crystal, space group, system, functional, enthalpy difference with respect to the P4/mmm structure [meV per atom]
SnZrBa2O6, P4/mmm, "8 GPa, initial space group Amm2", PBEsol, 0.000